1. ScMnPb (P63/mmc): LDA (remark: doubtful: it includes the strain energy of another functional's geometry) ΔE_mix vs. P63/mmc Sc2Pb and P63/mmc Mn2Pb -139.1 meV atom⁻¹